Computed values

At the PBEsol ΔSCF on r2SCAN+rVV10 geometries level, an N atom (bonded to 3 C; one of 2 alike) of intact adsorbed 1,3-dimethylimidazol-2-ylidene on amorphous SiO2 surface at a coverage of 4.1 Si-CH3 groups per nm² (coverage 0.69 per nm²) (remark: not checked against measurements; one small patch, and a learned potential made the glass) shows a core-level N 1s binding-energy shift (relative to N bonded to 3 C in gaseous IMe) of 0.62 eV.